DFT results

At the HISS level, rhombohedral cadmium mercury beryllium sulfide Cd2HgBe2S5 (R3m, rhombohedral) shows an atomic volume of 20.6 Å³/atom.
At the HSEsol+SOC level, ScZrNi2 (Amm2) shows a density of states within about 0.2 eV of the Fermi energy of 0.515 states/eV per atom and an average v_F of 4.092 10⁵ m/s.
According to DFT-r2SCAN, AlB2-type hafnium diboride has a ρ_0λ along c of 23.61 10⁻¹⁶ Ω m².
At the DFT-PBEsol level, trigonal lanthanum indium silicide La3In2Si (P-3m1, trigonal) shows an elastic stiffness c33 of 103.9 GPa, an elastic stiffness c44 of 21.48 GPa, a ħω_p (directional average) of 2.939 eV, a bare in-plane plasma frequency ω_p,ab of 2.800 eV, a Drude ħω_p (c-axis component) of 3.200 eV and an orientation-averaged ρλ product of 27.87 10⁻¹⁶ Ω m².